First-principles data

When TaWGe (P4/nmm, no. 129) (in the TaVGe lattice) is calculated with BEEF-vdW, the computed band gap is 0.00 eV. We ran optB88-vdW on LaRhPt (Imma, no. 74) and found that its energy of formation is -0.90 eV/atom. We ran HSE06 on BaNbCuAs2 (I-4m2, no. 119) (remark: doubtful: it includes the strain energy of another functional's geometry) and found that its energy of formation is -0.72 eV/atom. We ran LDA on CuAu-type NbIr (-1.5% axial strain in the [100] direction) and found that its computed band gap is 0.00 eV. Measurements on unstrained NbIr (phase not stated) find a band gap of 0 eV (a metal, no gap). When KGaSi (P-6m2, no. 187) is calculated with PET-MAD-S 1.6 (machine-learned potential), the volume is 26.5 Å³/atom. We ran r2SCAN on Ca2MnO3 (Immm, no. 71) and found that its energy of formation is -2.75 eV/atom. When In2AlP2As (P3m1, no. 156) is calculated with r2SCAN, the hole mass (harmonic mean over directions) is 0.214 m_e. We ran rVV10 on Ti3Cu2 (I4/mmm, no. 139) (in the Zr3Cu2 lattice) and found that its density of states within about 0.2 eV of the Fermi level is 1.420 states/eV per atom.